DFT results

crystal  space group  functional  result
tetragonal LaFe₃N₄  I-42m  r2SCAN  maximum magnetic moment on an individual atom 3.15 μB; μ_0M_s 0.00 T; Fermi-level spin polarization magnitude 0.0 %
tetragonal RbInTe₂  I4/mcm  r²SCAN+rVV10  compression modulus 21 GPa
Li5Fe3O8  C2/m  r²SCAN+U  mass density 3.94 g cm⁻³; formation energy with respect to competing phases 28 meV per atom
Sr3ZrAs2S2  R-3m  HSE06  calculated minimum direct energy gap 1.06 eV; mass density 4.52 g cm⁻³; formation energy with respect to competing phases 19 meV per atom
tetragonal V₅Mn₂Sn  I4/mmm  r2SCAN  maximum magnetic moment on an individual atom 3.25 μB; μ_0M_s 0.05 T; Fermi-level spin polarization magnitude 27 %
tetragonal RbCu₄S₄  I4/m  r2SCAN  net spin moment 0.0 Bohr magnetons per atom
tetragonal Mg₁₂Mn₂GeO₁₆  I4/mmm  r²SCAN+U  mass density 3.98 g cm⁻³
monoclinic Ti₂Nb₃  C2/m  PBE  net spin moment 0.0 Bohr magnetons per atom
orthorhombic HfTaSi  Pnma  r2SCAN  bulk modulus 179 GPa; modulus of rigidity (G) 103 GPa; E 260 GPa
trigonal AgCd  P31m  r2SCAN  net spin moment 0.0 Bohr magnetons per atom
monoclinic HfI₃  C2/m  HSE06  average volume per atom 42 Å³/atom
Pd2Al2Si  P-3m1  r2SCAN  mass density 6.30 g cm⁻³; formation energy with respect to competing phases 147 meV per atom; energy of cohesion 4.60 eV atom⁻¹; N(EF) 0.22 per eV per atom